{"compound": "Ba3TiAl2O9", "space_group": "P-3m1", "method": "PBEsol", "density of states within about 0.4 eV of the Fermi level [states/eV per atom]": 0.704}
{"compound": "HfZrSe2Te2", "space_group": "P-3m1", "system": "+0.5% biaxial strain in the (0001) plane", "method": "rev-vdW-DF2", "density of states within about 0.4 eV of the Fermi level [states/eV per atom]": 0.267, "energy relative to the unstrained cell [meV/atom]": 0.448, "mean in-plane stress, positive in tension [GPa]": 0.510}
{"compound": "Sr8AgN4", "space_group": "R-3m, rhombohedral", "method": "LDA", "density of states within about 0.4 eV of the Fermi level [states/eV per atom]": 0.271}
{"compound": "Ru12AlSi3", "space_group": "P4/mmm, tetragonal", "system": "on the lattice of Ni12AlSi3", "method": "HSE06", "density of states within about 0.4 eV of the Fermi level [states/eV per atom]": 0.775}
{"compound": "Lu6Se5", "space_group": "C2/m, monoclinic", "method": "r2SCAN", "density of states within about 0.4 eV of the Fermi level [states/eV per atom]": 0.521, "shear modulus (Hill average) [GPa]": 38.47, "Young's modulus (Hill average) [GPa]": 99.49, "Poisson's ratio (Hill average)": 0.293, "longitudinal speed of sound in a polycrystal [km/s]": 3.741, "transverse speed of sound in a polycrystal [km/s]": 2.025}
{"compound": "Na6CuS4", "space_group": "P63mc, hexagonal", "method": "SOGGA", "density of states within about 0.4 eV of the Fermi level [states/eV per atom]": 0.505, "spin polarisation near the Fermi level [%]": -23.31, "largest spin moment on one atom [μB]": 0.315}
{"compound": "Sb2Ga2PAs3", "space_group": "F-43m, cubic", "method": "BEEF-vdW", "density of states within about 0.4 eV of the Fermi level [states/eV per atom]": 0.517}
{"compound": "CoNiZnO4", "space_group": "Imma, orthorhombic", "method": "PBEsol", "density of states within about 0.4 eV of the Fermi level [states/eV per atom]": 0.358, "spin polarisation near the Fermi level [%]": 64.28, "largest spin moment on one atom [μB]": 0.795}